Simulation summary

TASK run on O vacancy whose neighbors include 2 N in place of 2 O, near the interface of a-Al₂O₃ on a-InGaZnO₄, 5.1 Å deep in a-Al₂O₃, measured from interface 1 (remark: one site in one model; a metastable level in HSE06; the defect moves or rebonds away from this site; includes a wider rearrangement of the stack; an unsure charge correction; the same calculation in HSE06 missed its lab check) finished: Et − Ev (+5/+4), a-InGaZnO₄ = 1.04 eV
TASK run on near-interfacial O_i defect in an a-SiO₂/a-InGaZnO₄ stack, amorphous InGaZnO₄ side of interface no. 1, distance 5.7 Å, bonding environment (1 In, 1 O, 1 Zn) for q = +2 and (2 Ga, 1 In, 1 Zn) for q = -2 (remark: one site in one model; a metastable level in HSE06; the defect moves or rebonds away from this site; the same calculation in HSE06 missed its lab check) finished: Et − Ev (0/-1), a-InGaZnO₄ = 1.10 eV